Task: estimate the r2SCAN+rVV10 result for monoclinic (P21/c) ZrO2 with Nd on 18.8% of the cation sites and compensating vacancies on 4.69% of the O sites (stress-free, one quasi-random Zr26Nd6O61 cell).
Answer: monoclinic cell angle 97.2 ° and cell volume divided by the number of cation sites 36.52 Å3

Task: estimate the RPBE//r2SCAN+rVV10 result for the etch step *MoO + *O → MoO2(g) (the Mo is an adatom, and takes O from the terrace) on Mo(110) with 8.0×10¹⁴ cm⁻² O adsorbed on the terrace (1.12 nm² supercell) (remark: not checked against measurements; the open-shell product is less sure).
Answer: energy of the desorbed gaseous product relative to its adsorbed state 2.98 eV and E$_{des}$ of the product from its lowest-energy adsorbed state found 3.57 eV